Formula & Space group & Method & Result \\
\hline
Ba3 In2 Pt4 & C2/m & r²SCAN & distance between the nearest platinum and indium atoms 2.73 Å; distance between the nearest barium and platinum atoms 3.15 Å \\
C9H14AgN3O5 & P-1, No. 2 & r²SCAN+rVV10 & average atomic basin volume of silver from Bader analysis 22.0 Å³; average atomic basin volume of carbon from Bader analysis 9.1 Å³; average atomic basin volume of oxygen from Bader analysis 16.2 Å³; average atomic basin volume of nitrogen from Bader analysis 10.8 Å³; average atomic basin volume of hydrogen from Bader analysis 4.7 Å³ \\
Co5 Mn1 Se8 & F$\bar{4}$3m & HSE06 & calculated electronic band gap 1.1 eV \\
Cl1 Cs1 O3 S1 & P2$_1$/c & r²SCAN & cell volume per atom 21 A^3/atom \\